With r2SCAN+rVV10, we obtain for a free-standing (111) film of 3 cation layers cut from polar orthorhombic (Pca21) ZrO2 (polar axis c, with 4 H2O taken up on each face per 46 Å² cell) (remark: not checked against measurements; some molecules are loosely bound and turn easily; sensitive to the arrangement of H; the k-mesh can miss a band edge) an electron affinity (from the bulk band edge, polarization's positive face) of 1.21 eV and an electron affinity (from the bulk band edge, polarization's negative face) of 1.71 eV.

Calculations on an unsupported 8-cation-layer HfO₂ (110) slab cleaved from the monoclinic P21/c phase (38 Å² surface cell, 3 HCl added to each of the top and bottom faces) with one-shot HSE06 on r2SCAN+rVV10 orbitals and geometries (remark: not checked against measurements; some molecules are loosely bound and turn easily; sensitive to the arrangement of H; the k-mesh can miss a band edge) yield an electron affinity (from the bulk band edge, face with the higher vacuum level) of 3.79 eV and an electron affinity (from the bulk band edge, face with the lower vacuum level) of 3.76 eV.

With one-shot HSE06 on r2SCAN+rVV10 orbitals and geometries, we obtain for an unsupported (001) nanosheet comprising 6 cationic layers of orthorhombic Pca21-Hf₀.₅Zr₀.₅O₂ (P ∥ c, alternating Hf/Zr planes, 4 H₂O(ads) per face and 1 H⁺ moved (P+ face → P− face) per 26 Å²) (remark: not checked against measurements; some molecules are loosely bound and turn easily; sensitive to the arrangement of H; the k-mesh can miss a band edge) an electron affinity (from the bulk band edge, polarization's positive face) of 1.49 eV and an electron affinity (from the bulk band edge, polarization's negative face) of 1.65 eV.

Calculations on an unsupported (101) thin film of I41/amd anatase TiO₂ with a thickness of 6 metal-atom layers (zero adsorbate coverage) with HSE06 on r2SCAN+rVV10 geometries (remark: not checked against measurements; the k-mesh can miss a band edge) yield an electron affinity (from the bulk band edge, mean of both faces) of 4.80 eV.